First-principles data

[r2SCAN] SiC (space group F-43m), Na_i at the Si core of the Lomer edge dislocation, Burgers vector 1/2⟨110⟩, line along ⟨110⟩, glide plane (001), core structure: 5/7 ring, one defect per 12.3 Å of line (remark: this method missed its lab check in Si; the crystal between the cell's cores is strongly sheared): binding energy to the dislocation (positive if they attract, charge +1) = 5.06 eV
[HSE06 on r2SCAN geometries] Si (space group Fd-3m), K interstitial at the perfect 60° dislocation, Burgers vector 1/2⟨110⟩, line along ⟨110⟩, glide plane (111), core structure: glide set, with a 5/7 ring and its core atoms paired along the line, one defect per 15.4 Å of line (remark: the same calculation in r2SCAN missed its lab check): binding energy to the dislocation (positive if they attract, Fermi level 0.23 eV above the valence band) = 4.37 eV, binding energy to the dislocation (positive if they attract, Fermi level 0.73 eV above the valence band) = 4.37 eV
[r2SCAN] GaAs (space group F-43m), interstitial H at the Ga core of the Frank partial of vacancy type, Burgers vector 1/3⟨111⟩, line along ⟨110⟩, fault plane (111), lowest core structure found, one defect per 16.0 Å of line (remark: this method missed its lab check in Si; includes the potential of a charged line, which depends on the cell): binding energy to the dislocation (positive if they attract, charge +1) = 1.33 eV, binding energy to the dislocation (positive if they attract, charge -1) = 1.61 eV
[HSE06 on r2SCAN geometries] InP (space group F-43m), Si substituting for P at the P-core 60° perfect dislocation, Burgers vector 1/2⟨110⟩, line along ⟨110⟩, glide plane (111), core structure: glide set, with a 5/7 ring and a single period, one defect per 16.7 Å of line (remark: the same calculation in r2SCAN missed its lab check in Si; includes the potential of a charged line, which depends on the cell): binding energy to the dislocation (positive if they attract, Fermi level 0.81 eV above the valence band) = 1.50 eV, binding energy to the dislocation (positive if they attract, Fermi level 1.2 eV above the valence band) = 0.72 eV